crystal, space group, case, theory, remark, result
non-crystalline Ga-Zn oxide of metal composition Ga:Zn = 2:1, -, "O atom (bonded to 2 Ga and 1 Zn; 2.40 Å from the defect) at an O vacancy (charge +2; the missing O was bonded to 2 Ga and 1 Zn; nearest metals Ga at 2.3 Å, Ga at 2.5 Å, Ga at 2.6 Å, Zn at 3.1 Å and Ga at 3.4 Å)", DFT-r2SCAN, "not checked against measurements; a learned potential made the glass; without the cell's charged background, about 0.2 eV higher per unit of positive charge; with the core hole its sign may differ", "O 1s BE shift (initial state only) vs. mean O BE of the defect-free film -0.10 eV; O 1s binding energy shift in the initial-state approximation, relative to the same atom without the defect 0.17 eV"
ordered Hf0.5Zr0.5O2, "Pc, monoclinic", "pair made of a La atom occupying a Zr lattice site and a Ta atom occupying a Hf lattice site, polar orthorhombic phase, Hf and Zr in alternate (001) planes, charge 0", DFT-r2SCAN, such values missed their lab check, initial-state O 1s core-level shift ΔEB with respect to the perfect crystal for the atom at 3.9 Å from the defect centre -0.26 eV; initial-state O 1s core-level shift ΔEB with respect to the perfect crystal for the atom at 4.2 Å from the defect centre -0.21 eV